Computed values

r2SCAN meta-GGA gives La2InGe (Amm2) a D(E) averaged from about 0.4 eV below to about 0.4 eV above E_F of 0.804 states/eV per atom.